Calculated properties

orthorhombic ordered Cs0.5K0.25Rb0.25AuSe (Imm2, No. 44) (+2% uniaxial strain parallel to [100]) was studied in PBEsol, where its average ε∞ equals 4.794 and its long-wavelength index of refraction (isotropic average) equals 2.190. trigonal Pd2Ga2Al (P-3m1, No. 164) was studied in LDA, where its density of states N(E) averaged over approximately EF ± 0.2 eV equals 0.235 states/eV per atom. Within PET-OMat-S (machine-learned potential), tetragonal Cs5AuO2Te (P4/mmm, No. 123) is found to have a VRH shear modulus G of 7.13 GPa, a polycrystalline Young's modulus (Hill) of 18.83 GPa, an elastic stiffness coefficient c11 of 30.05 GPa, an elastic stiffness coefficient c12 of 8.23 GPa, an elastic stiffness coefficient c13 of 11.49 GPa and an elastic stiffness coefficient c33 of 35.39 GPa. Within r²SCAN, tetragonal ordered In0.2Ga0.4Al0.4As (I-4m2, No. 119) (under uniaxial strain of +3% in the [110] direction, other dimensions fixed) is found to have an E_strain of 7.129 meV per atom and a σ (uniaxial, tension positive) of 3.151 GPa. Within PBEsol, monoclinic CuGaW2O8 (C2/c, No. 15) is found to have a formation energy of -1.90 eV/atom. Within HSE06, orthorhombic RuAl2 (Fddd, No. 70) (biaxial ε∥ = +0.5%, (100) plane) is found to have an atomic volume of 13.7 A^3/atom. Within PBEsol, orthorhombic Mo3CuAl2 (Amm2, No. 38) is found to have a polycrystalline longitudinal sound velocity of 6.046 km/s, a polycrystalline shear wave velocity of 3.015 km/s and an elastic Debye temperature θD of 413.6 K. monoclinic Ti4CO (P2/m, No. 10) was studied in HSE06, where its lowest optical phonon frequency at Γ (imaginary shown as negative) equals 178.3 cm-1. Within GFN1-xTB (tight binding), B2AsN (P-4m2) (at 4 GPa) (remark: without LO-TO splitting) is found to have a highest phonon wavenumber at q = 0 (without LO–TO splitting) of 866 cm-1. InGa2Zn (R-3m) (on the lattice of InGa2Al) was studied in HSE06, where its density of states N(E) averaged over approximately EF ± 0.2 eV equals 0.364 states/eV per atom and its mean Fermi speed equals 13.19 10⁵ m/s. rhombohedral Sc2B2AlN5 (R3m, No. 160) was studied in r²SCAN (remark: without LO-TO splitting), where its highest phonon wavenumber at q = 0 (without LO–TO splitting) equals 846 cm-1. Within WC, Pd2Cd3 (P-3m1) is found to have an atomic volume of 19.2 A^3/atom. tetragonal Sc4RuCo (I422, No. 97) was studied in PBEsol (remark: without LO-TO splitting), where its highest phonon wavenumber at q = 0 (without LO–TO splitting) equals 255 cm-1. Within MS-B86bl, orthorhombic Nb3TiCN2 (Imm2, No. 44) is found to have a density of states N(E) averaged over approximately EF ± 0.2 eV of 0.469 states/eV per atom. rhombohedral CrFeF6 (R-3, No. 148) was studied in r2SCAN+SOC (remark: not the ground state), where its net magnetic moment μ equals 1.00 Bohr magnetons per atom. tetragonal Ti3NbPdPt (I4/mmm, No. 139) was studied in r²SCAN, where its formation energy equals -0.54 eV/atom. Within HSE06, tetragonal Be4CdS5 (I-4m2, No. 119) (remark: doubtful: it includes the strain energy of another functional's geometry) is found to have a formation energy of -1.03 eV/atom. tetragonal FePdPt2 (P4/mmm, No. 123) was studied in EAM (force field), where its elastic stiffness coefficient c44 equals 100.4 GPa, its Hill-averaged Poisson ratio equals 0.370, its polycrystalline longitudinal sound velocity equals 4.657 km/s, its polycrystalline shear wave velocity equals 2.114 km/s and its elastic Debye temperature θD equals 295.3 K. Within r²SCAN, tetragonal ScZr3Ge2 (P-4m2, No. 115) is found to have a ρ(300 K) of 59.9 μΩ-cm. Within rVV10, MoW3S8 (P-6m2) is found to have a lowest optical phonon frequency at Γ (imaginary shown as negative) of 121.4 cm-1. monoclinic nitrogen dioxide (P21/c, No. 14) (at p = 6 GPa) was studied in rVV10, where its lowest optical phonon frequency at Γ (imaginary shown as negative) equals 70.43 cm-1. rhombohedral Ga3Al4P3As4 (R3m, No. 160) (with the lattice vectors of In3Al4P3As4) was studied in HSE12s, where its calculated E_gap equals 1.53 eV. monoclinic Bi2GaO4F (C2/m, No. 12) was studied in r2SCAN+D3(BJ) (remark: without LO-TO splitting), where its highest phonon wavenumber at q = 0 (without LO–TO splitting) equals 546 cm-1. Within optB88-vdW, rhombohedral Sn4PN7 (R3, No. 146) (remark: doubtful) is found to have a hole effective mass (harmonic mean over directions) of 0.511 m_0. trigonal ordered ZnS0.5Se0.5 (P3m1, No. 156) was studied in r²SCAN, where its a equals 3.900 Å, its lattice constant c equals 6.412 Å, its ρ equals 4.753 g cm⁻³, its mean nearest-neighbor separation equals 2.364 Å and its shortest distance between zinc and a neighbouring atom equals 2.333 Å. Within r²SCAN, orthorhombic CaZnGa2 (Cmcm, No. 63) is found to have a calculated E_gap of 0.00 eV. orthorhombic ordered BaSe0.25Te0.75 (Cmmm, No. 65) was studied in PBEsol, where its calculated direct band gap equals 1.476 eV. orthorhombic BeZn3S2Se2 (Cmm2, No. 35) was studied in PET-OMat-S+D3(BJ) (machine-learned potential), where its atomic volume equals 19.5 A^3/atom. tetragonal WZnAl2 (I-4m2, No. 119) (at p = 10 GPa) was studied in HISS, where its lowest optical phonon frequency at Γ (imaginary shown as negative) equals 160.3 cm-1. laitakarite (Bi4Se3) was studied in r2SCAN+D3(BJ), where its lowest optical phonon frequency at Γ (imaginary shown as negative) equals 23.32 cm-1. Within HSE06, MgCN2 (Pnma) (at 6 GPa) is found to have a calculated direct band gap of 5.762 eV. Within PET-MAD-S 1.6 (machine-learned potential), orthorhombic V2MoSi (Ama2, No. 40) is found to have a formation energy of -0.51 eV/atom.